Simulation summary

Nb₃Mo₂ intermetallic in I4/mmm
functional: r2SCAN
width of hyperbolic range: 0.00 eV
mean interband ε2 from 800 to 2500 nm: 35